GGA-PBE predicts that Ba2Ti2Co2As4O [I4/mmm] ((001) biaxial strain, ε = +2.4%) has a net magnetization of 0.14 Bohr magnetons per atom.
LDA gives GeMnO3 [R-3] a net magnetization of 0.60 Bohr magnetons per atom.
r²SCAN predicts that Hf2VO6 [P-3m1] has a net magnetization of 0.11 Bohr magnetons per atom.
revPBE predicts that FeN (iron mononitride) [I4/mmm] has a net magnetization of 0.00 Bohr magnetons per atom.